Formula; Space group; System; Functional; Remark; Result
bare Co(0001); -; "surface Co atom (bonded to 9 Co, and to Si of the adsorbate; 0.1 Å below the adsorbate-free surface's top heavy atom; one of 3 alike) beside reacted SiBr4 (split into BrSi (on Co) and 3 × Br (on Co)), coverage 1.19 per nm²"; r2SCAN on r2SCAN+rVV10 geometries; other products may be lower; "Bader charge of Co (ground state) -0.25 e; Bader charge of Co (with the core hole, counting its charge) -0.28 e; local spin moment of Co (ground state) 1.53 μB; local spin moment of Co (with the core hole) 0.32 μB; range of the initial-state Co 2p3/2 shifts over the like atoms (highest less lowest) 0.05 eV"
MoSi2 (molybdenum silicide); I4/mmm; vacancy-mediated Co diffusion, occupying the Si lattice site, associated with a missing Si atom; r²SCAN; -; "Bader charge of Co (at the transition state) -0.04 e; magnetic moment of Co (at the transition state) 1.88 μB; relaxation volume (at the transition state) 0.8 Å³; shortest Co-Si distance (at the transition state) 2.31 Å; shortest Co-Mo distance (at the transition state) 2.57 Å"
CoSi2(111) (bare, Si-Co-Si termination); -; "surface Co atom (bonded to 7 Si, and to Hf of the adsorbate; 0.6 Å below the adsorbate-free surface's top heavy atom; one of 3 alike) beside intact adsorbed HfCp(NMe2)3, 0.91 nm⁻² coverage"; r2SCAN on r2SCAN+rVV10 geometries; partly dissociated, with a bond stretched by over 18%; "Bader charge of Co (ground state) -1.16 e; Bader charge of Co (with the core hole, counting its charge) -0.87 e"
cobalt interstitial in amorphous Zr2Al2O7; -; charge state +3, averaged over the lowest-energy site in each cell; r²SCAN; a learned potential made the glass; "Bader charge of Co 1.54 e; net spin moment 2 μB"
an extra Co atom in amorphous MgAl2O4; -; charge 0, mean over cells; r²SCAN; a learned potential made the glass; "Bader charge of Co (at the start of migration) 0.12 e; net spin moment (at the start of migration) 2 μB; distance from Co to its nearest atom (at the start of migration) 2.01 Å; strain energy of the glass (at the start of migration) 1.18 eV"